DFT (PBEsol) run on rhombohedral In₂Al₅P₇ [#160] finished: me* = 0.35 m_e